Calculated properties

crystal  space group  case  theory  remark  result
CdZnSb4  P41  temperature: 600, bands: hse06, carriers: electrons, doping: 19  r²SCAN's bands fitted to HSE06's (with spin-orbit coupling)  -  band gap of the bands used, in HSE06 with spin-orbit coupling 1.13 eV
Sc7ZrO4  P1  -  r²SCAN  -  net magnetic moment 0.00 μB per atom
CsRbSiO3  C2/m  -  PBE0  -  static dielectric constant 9.7
ScHf4N4  I4/m  -  r²SCAN  -  density 11.66 g/cm³; energy above competing phases 77 meV/atom; cohesive energy 7.16 eV/atom; states at Fermi level 0.32 per eV per atom
Sr6CaY2O9  P-31m  spin-orbit: if heavy  r²SCAN  -  resistivity at 300 K of a square wire 8 nm wide in r2SCAN, with any correction for spin-orbit coupling 55.7 μΩ cm
CsBaAsSe4  Pnma  temperature: 300  Boltzmann equation in PET-MAD, on a structure that the potential relaxed and DFT didn't  -  mean lattice thermal conductivity at 300 K by the Boltzmann equation in a learned potential 0.34 W/(m K); lattice thermal conductivity in its best direction at 300 K by the Boltzmann equation in a learned potential 0.51 W/(m K); lattice thermal conductivity in its worst direction at 300 K by the Boltzmann equation in a learned potential 0.25 W/(m K); ratio of the best direction's lattice thermal conductivity to the worst's at 300 K by the Boltzmann equation in a learned potential 1.99; mean lattice thermal conductivity with one isotope of each element at 300 K by the Boltzmann equation in a learned potential 0.34 W/(m K); mean width of the phonons, as a share of their frequency, at 300 K by the Boltzmann equation in a learned potential 6.74 %
CuMgTiO4  Imma  -  r²SCAN+U  -  density 4.36 g/cm³; energy above competing phases 71 meV/atom
NaYCd2S4  P-3m1  -  r²SCAN  -  volume 24.1 Å³ per atom
BeAlAsPo  R3m  temperature: 300, mass of: Al, mass: 9.0  Boltzmann equation in r²SCAN+rVV10, with Al's mass set to 9  -  share of the lattice thermal conductivity that is tunnelling between modes at 300 K by the Boltzmann equation in r2SCAN, with one element's mass changed 0.00 %; share of the heat-carrying phonons' scattering that is by four-phonon collisions at 300 K by the Boltzmann equation in r2SCAN, with one element's mass changed 10.0 %; free path beyond which half of the heat is carried at 300 K by the Boltzmann equation in r2SCAN, with one element's mass changed 173.4 nm; lattice thermal conductivity along a at 300 K by the Boltzmann equation in r2SCAN, with one element's mass changed 59.48 W/(m K); lattice thermal conductivity along b at 300 K by the Boltzmann equation in r2SCAN, with one element's mass changed 59.48 W/(m K); lattice thermal conductivity along c at 300 K by the Boltzmann equation in r2SCAN, with one element's mass changed 34.84 W/(m K)
Ir3Ge2  Pnma  -  r²SCAN  -  net magnetic moment 0.00 μB per atom
SmOF  R-3m  -  r²SCAN  -  bulk modulus 141 GPa
TlPbZrTaO6(11-26)  R3m  -  r²SCAN  -  surface energy 0.88 J/m²
HfMoC2  P4/mmm  -  r²SCAN  -  net magnetic moment 0.00 μB per atom
perovskite strontium germanate  -  element: Sr  harmonic phonons in HSE06 (as a correction to r²SCAN's)  -  lowest optical phonon at Γ (negative if imaginary) by HSE06 176 cm⁻¹; highest phonon at Γ without the LO shift by HSE06 625 cm⁻¹; lowest phonon among the waves that double the cell (negative if imaginary) by HSE06 53 cm⁻¹; most imaginary phonon (negative, or 0 if there is none) by HSE06 0 cm⁻¹; top of the phonon spectrum by HSE06 830 cm⁻¹; mean phonon frequency by HSE06 334 cm⁻¹
Cu2ZnSnSe2S2  Fmm2  -  r²SCAN  -  calculated band gap 0.14 eV
PrNiC2  Amm2  -  r²SCAN  4f levels left out  calculated band gap 0.00 eV
CoIrSb6  C2/m  temperature: 300, grain: 50  HSE  -  share of the heat-carrying phonons' scattering that is by four-phonon collisions at 300 K by the Boltzmann equation in HSE06 2.7 %; free path beyond which half of the heat is carried at 300 K by the Boltzmann equation in HSE06 271.3 nm; share of the lattice thermal conductivity in HSE06 at 300 K that is left in grains of 50 nm 25 %
Rb4NaLu3Ta2O12  P21  -  r²SCANh, of the electrons alone, at long wavelengths  -  refractive index 1.769; birefringence 0.152
TiTaB2(101)  P21/m  -  r²SCAN  -  surface energy 3.55 J/m²
Mg2MoO4  Fd-3m  -  r²SCAN  -  formation energy -2.44 eV per atom
Hf2ReB2(211)  P4/mbm  -  GGA-PBEsol  -  work function 4.10 eV
Mn3Te  P-1  -  r²SCAN  -  bulk modulus 48 GPa
4H-SiC  P63mc  -  PBEsol, with the gap widened to HSE06's  -  electronic permittivity with the gap widened to HSE06's 6.4; static permittivity with the gap widened to HSE06's 9.8
CH3NH3Na2InSi(BF4)2F6  P1  -  r²SCAN  -  volume 12.8 Å³ per atom